Computed values

formula, symmetry, case, theory, remark, result
(210)-oriented Cu2Se2SiTe2Zn surface, No. 5, -, r2SCAN, -, surface formation energy 0.41 J/m2
Al4GaP5, No. 36, -, r2SCAN+rVV10, -, formation energy per atom -0.68 eV/atom
Co4GeP3, No. 11, -, r2SCAN, the magnetic order is undecided, max. atomic moment 0.24 Bohr magnetons; saturation magnetisation μ_0M_s 0.06 T; magnitude of the spin polarisation of the Fermi-level density of states 47 %; energy gain of the FM state over the most stable alternative spin configuration 0.0 meV per magnetic atom
hexagonal Mn3Sn, P63/mmc, (0001) surface, r2SCAN, -, surface formation energy 1.03 J/m2
Ge2Mo4Y, No. 58, -, PBEsol, -, G-modulus 76 GPa; tensile modulus 199 GPa
N8Sc6W, No. 225, -, r2SCAN, -, volume 11.8 Å^3/atom
Pt5SnSi, P4/mmm, (111) surface, r2SCAN, -, surface formation energy 1.66 J/m2
(10-11)-oriented Ga2N2Ti3 surface, No. 164, -, r2SCAN, -, surface formation energy 1.63 J/m2